Simulation summary

Calculations on a complex of substitutional Sc on the Si site and substitutional Al on the Si site (Sc$_\text{Si}$–Al$_\text{Si}$) in 4H-silicon carbide (in its lowest form at each charge) with r2SCAN (remark: the pair may not be bound; its two charges lie on unlike sites or axes; not checked against measurements) yield a transition level above valence band (-1/-2) of 0.87 eV, a pressure coefficient of the transition level's height above the valence band (-1/-2) of 6 meV/GPa and a pressure coefficient of the transition level's depth below the conduction band (-1/-2) of -4 meV/GPa.
Calculations on a C atom (bonded to 3 H and C; one of 2 alike) of intact adsorbed ZnEt2 on bare Cu(111) slab (coverage 0.67 per nm²) with RPBE ΔSCF on r2SCAN+rVV10 geometries (remark: its lab check passed, but had no case like this; at best metastable, as a reacted form is lower) yield a core-level C 1s binding energy (from the Fermi level, calibrated to one measured line) of 284.15 eV.
With HSE06, we obtain for an adatom of Cr on free-standing monolayer 1T-PtSe2 (remark: the same atoms are lower as another defect; such values missed their lab check) a transition level above valence band (+1/0) of 1.03 eV, a transition level below conduction band (+1/0) of 0.94 eV, a transition level relative to the vacuum level (+1/0) of -5.10 eV, a transition level above valence band (0/-1) of 1.80 eV, a transition level below conduction band (0/-1) of 0.18 eV and a transition level relative to the vacuum level (0/-1) of -4.33 eV.
With rev-vdW-DF2 with HSE06 band edges, we obtain for substitutional B on the Al site (B$_\text{Al}$) in GaAl$_{3}$P$_{4}$ (space group P$\bar{4}$3m) (an ordered alloy, with the pure elements as reservoirs) (remark: not checked against measurements) a formation energy with Fermi level in mid gap of 1.61 eV and a most stable charge with Fermi level in mid gap of 0.00 e.
Calculations on an ordered alloy with tantalum at a site fraction x = 1/16 on the tungsten sublattice of tungsten (space group Im$\bar{3}$m) (neutral W15Ta cell of symmetry Pm-3m) with r2SCAN (remark: good to about 1 Å³) yield a volume change per Ta atom (from the pure host) of 1.7 Å³.
Calculations on substitutional Mo on the Ge site (Mo$_\text{Ge}$) in rutile germanium dioxide (space group P4$_{2}$/mnm) (net spin 2 μB at charge 0 and 3 μB at charge -1) with r2SCAN (remark: one charge would lose its carrier to a band; from an extrapolated curve; such barriers missed their lab check, and real ones can be far lower) yield a Marcus capture barrier (electron capture at charge 0) of 0.47 eV and a Marcus capture barrier (hole capture at charge -1) of 1.70 eV.
Calculations on interstitial Pt (Pt$_\text{i}$) in bixbyite lanthanum oxide (with the pure elements as reservoirs) with HSE06 (remark: a lower state may be missing; a hybrid suits this metal reservoir poorly; not checked against measurements) yield a formation energy with Fermi level in mid gap of 2.32 eV, a most stable charge with Fermi level in mid gap of 0.00 e, a formation energy with Fermi level at valence band top (charge +4) of -4.93 eV, a formation energy with Fermi level at valence band top (charge +2) of -2.01 eV and a formation energy with Fermi level at valence band top (charge 0) of 2.32 eV.
With HSE06, we obtain for a complex of interstitial H and substitutional Zn on the In site (H$_\text{i}$–Zn$_\text{In}$) in bixbyite indium oxide (on the In site with 6 O neighbours at a mean 2.19 Å, net spin 1 μB at charge +1 and 0 μB at charge 0, in a metastable form at charge +1) (remark: such values missed their lab check) an effective phonon energy (charge +1, along the +1/0 configuration coordinate) of 34 meV, a relaxation energy (charge 0, from the geometry of charge +1) of 0.60 eV, a Huang Rhys factor (charge 0, from the geometry of charge +1) of 13, an effective phonon energy (charge 0, along the +1/0 configuration coordinate) of 37 meV and an emission width at 0 K (electron capture at charge +1) of 0.42 eV.
Calculations on a polar o-phase (Pca21) Hf$_{0.5}$Zr$_{0.5}$O$_{2}$ (111) layer between two grounded Ir (111) contacts (6 cation planes thick, ordered alloy, fcc Ir strained to fit the film, abrupt single-domain model, polarization counted from cubic fluorite, polarized from bottom to top, with one O vacancy just under cation plane 3 from the bottom (by its place in the cubic fluorite), on a site that is fourfold in the bulk, one per 45 Å², neutral cell, planes counted from the interface that the polarization points away from) with r2SCAN+rVV10 (remark: not checked against measurements) yield a density of states at the Fermi level in cation plane 1 of 0.068 per eV per cation, a density of states at the Fermi level in cation plane 2 of 0.0033 per eV per cation, a density of states at the Fermi level in cation plane 3 of 0.00023 per eV per cation, a density of states at the Fermi level in cation plane 4 of 0.00024 per eV per cation, a density of states at the Fermi level in cation plane 5 of 0.0039 per eV per cation and a density of states at the Fermi level in cation plane 6 of 0.071 per eV per cation.
Calculations on Si–N bond cleavage by aqueous H$_{2}$PO$_{4}$⁻ in the silicon nitride cluster model Si(NH$_{2}$)F$_{2}$-N(SiH$_{3}$)$_{2}$ (3 further explicit waters, etchant at 1 mol/L, associative path) with LC-ωPBE-D3(BJ)/SMD//B3LYP-D4 (remark: this method missed its lab check; no saddle was found, so a constrained structure stands in for it) yield a Gibbs energy of the first transition state relative to the separated reactants (Si-O forms, 25 °C) of 31.7 kJ/mol.
With ωB97X-D3(BJ), we obtain for gaseous SbH2(NEt2)⁺ (doublet, cation of: (diethylamido)dihydridoantimony) (remark: the ion is at best metastable) a Sb-H distance (center to ligand) of 1.697 Å, a Sb-N distance of 2.122 Å, a H-Sb-H angle of 93 degrees, a smallest H-Sb-N angle of 89 degrees and a largest H-Sb-N angle of 90 degrees.
Calculations on the exchange reaction MoBr$_{4}$(g) + SiCl$_{4}$(g) → MoBr$_{3}$Cl(g) + SiBrCl$_{3}$(g) with CCSD(T)//ωB97X-D3(BJ) (remark: not checked against measurements) yield a reaction enthalpy at 298 K of 16.8 kJ/mol.